Calculated properties

Formula	Space group	Case	Functional	Remark	Result
Ni5P2	P63cm	-	r2SCAN+rVV10//rev-vdW-DF2	not checked against measurements; has imaginary modes	formation enthalpy (from solid Ni and black phosphorus) -0.47 eV per atom
non-crystalline In2O3	-	In atom (neighbours O at 2.08, 2.19, 2.21, 2.23 and 2.48 Å; H at 1.82 Å; nearest metal In at 3.29 Å; 1.82 Å from the defect) at interstitial H (charge -1; as H on metal; nearest metals In at 1.8 Å, In at 2.0 Å, In at 3.1 Å, In at 3.4 Å and In at 3.4 Å)	HSE06 on r2SCAN geometries	such values missed their lab check, which had only other elements; a learned potential made the glass; usually not the lowest form at this charge; includes a lasting rearrangement of the glass	QCC C_Q for In-115 -336 MHz; asymmetry parameter of the nuclear quadrupole interaction 0.84
HfO4Si	I41/amd	Y–H defect pair (Y(Hf)–H(i)), charge 0, C1 symmetry, local vibrational mode: the 4th highest of 4, a bend or wag of H across its bond to O, in a phonon gap	r2SCAN meta-GGA	its lab check passed, but had no case like this	harmonic frequency 798 cm⁻¹; harmonic frequency ω with an O atom 0.99 Å away from the defect's H labeled as ¹⁸O instead of ¹⁶O 784 cm⁻¹
gaseous MoOCl(OMe)	-	name: chloro(methoxo)oxomolybdenum	ωB97X-D3(BJ)	-	zero-point vibrational energy (ZPVE) 1.252 eV; lowest harmonic wavenumber ν̃_min 47 cm⁻¹; highest harmonic frequency 3134 cm⁻¹
oxidation of the germanium model compound Ge(GeH3)3–GeH3 at its Ge–Ge bond by the HO2⁻ anion in water	-	3 further explicit waters, etchant at 1 mol/L, multistep oxidation	ωB97M-V/SMD//B3LYP-D4	this method missed its lab check; ωB97M-V's barriers for Ge and SiGe are far above those from measured etch rates	gas-phase electronic component of the free-energy barrier at 25 °C -36.5 kJ/mol; solvation part of ΔG_act (continuum model, T = 25 °C) 96.4 kJ/mol; ΔZPE term of the free-energy barrier ΔG‡ at 25 °C 2.3 kJ/mol; thermal enthalpy contribution to the Gibbs free energy of activation at 25 °C 3.3 kJ/mol; -TΔS term in the Gibbs free energy barrier at 25 °C 47.1 kJ/mol
4H-CSi	-	H interstitial (H(i)), net spin 0 μB at charge +1 and 1 μB at charge 0	HISS + one-dimensional multiphonon theory with HSE06 coupling	one charge is never the lowest (negative U); one vibration describes it poorly; from an extrapolated curve; other routes probably dominate; such values missed their lab check badly, and real capture can be far faster	σn(T = 300 K) for direct multiphonon capture of an electron at a defect of charge +1 7.7e-16 cm²
exposed (100) plane of delta-phase ZnCl2	-	ligand transfer Cl* + H(Me2amd) → Me2amd* + HCl (Me2amd = N,N'-dimethylacetamidinate), which hands Me2amd to a top Zn atom (originally bonded to 4 Cl), 1.82 nm² cell	HSE06-D3(BJ)//r2SCAN+rVV10	r2SCAN+rVV10 missed its lab check on barriers; a lower path may exist; no saddle was found; other bonds change too; the product has a lower form	reaction barrier with respect to the adsorbed reactant 2.73 eV
amorphous In-Ga mixed oxide with a molar In-to-Ga ratio of 1:1	-	O atom (bonded to 2 In and 1 Ga; 3.50 Å from the defect) at interstitial H (charge -1; as H on metal; nearest metals In at 1.9 Å, In at 2.0 Å, Ga at 2.6 Å, In at 2.9 Å and Ga at 3.4 Å)	HSE06 on r2SCAN geometries	such values missed their lab check; a learned potential made the glass; usually not the lowest form at this charge; includes a lasting rearrangement of the glass	nuclear quadrupole coupling constant C_Q of ¹⁷O 4.16 MHz
CH2C(CH)CH2* dissociation to CH2C(C)CH2* + H* at the (111) surface of molybdenum	-	-	r2SCAN+rVV10//rev-vdW-DF2	the same calculation in rev-vdW-DF2 missed its lab check	activation energy from the adsorbed reactant 0.32 eV
Ir_Hf in a-Hf41Si11N48	-	mean over sites	PBEsol on r2SCAN geometries	not checked against measurements; a learned potential made the glass; some hops differ from the host atom's; some hops don't start from their lowest state; sites were chosen for an easy hop of the host's atom	energy gained on bringing a Hf vacancy from far away to a neighbouring site -1.31 eV; ΔEa vs Hf self-diffusion, vacancy hop (barrier difference − binding) 0.53 eV
fluorinated α-Al2O3 (0001) surface, bridging F density 15.3 nm⁻², following replacement of 0.7 O nm⁻² at 2 F per O	-	1.37 nm² cell	rev-vdW-DF2//r2SCAN+rVV10	a rebuilt layer, which a real surface needn't reach	ΔE_vac vs. the unmodified surface (referenced to the potential deep in the slab) -0.01 eV
CH3NH2* → CH3NH* + H* on the Si-terminated NiSi2(111) surface	-	-	harmonic transition-state theory on rev-vdW-DF2	this method missed its lab check on barriers	log10 of the forward rate constant in s⁻¹ at 200 °C 4.5; log10 of the forward rate constant in s⁻¹ at 300 °C 5.9; log10 of the forward rate constant in s⁻¹ at 400 °C 6.9; log10 of the backward rate constant in site⁻¹ s⁻¹ at 300 °C and unit coverages 2.6; log10 γ at 300 °C, γ = reaction probability per gas-surface collision -1.9